When monoclinic ZrO2 (space group P2_1/c) (biaxially strained by -1.6% in the (100) plane) is calculated with PBE (remark: doubtful), the hole effective mass (harmonic mean over directions) is 2.401 m_e.
We ran PBE on NbReS2Se2 (space group P3m1) and found that its net magnetic moment μ is 0.04 μB/atom.
We ran PBEsol on layered perovskite Sr2MoO4 (pressurized to 6 GPa) and found that its relative volume variation is -3.593 %.
We ran PBEsol on K2S3 (space group Cmc2_1) (+3% biaxial strain parallel to (001), zero out-of-plane strain) (remark: without LO-TO splitting) and found that its highest-frequency Γ mode without LO–TO splitting is 449 1/cm.
When Cd3Pr (space group R-3m) (-1% biaxial strain in the (0001) plane) is calculated with PET-OMat-S (machine-learned potential), the E_strain is 1.329 meV atom⁻¹ and the mean biaxial stress (tension positive) is -0.848 GPa.
We ran PBEsol on Ni2Ge (space group P6_3/mmc) and found that its mass density is 9.204 g/cm3, its mean distance to the closest neighbouring atom is 2.365 angstrom, its unit-cell parameter a is 3.975 angstrom, its length of lattice vector c is 5.010 angstrom and its avg. 1NN shell distance (Ni site) is 2.559 angstrom. When it is measured, a = 3.934, c = 5.056 Å (B8_1).
When CdIn2Se2Te2 (space group C2) (+3% axial strain along [100] at fixed cross-section) is calculated with PBE, the hole effective mass (harmonic mean over directions) is 0.232 m_e, the E_strain is 4.183 meV atom⁻¹ and the uniaxial stress (+ tensile, − compressive) is 1.442 GPa.
We ran PBE on ordered TiSi0.875Ge0.125 (space group P2/m) (uniaxial strain ∥ [100]: -1.2%) and found that its volume per atom is 14.7 Å^3/atom.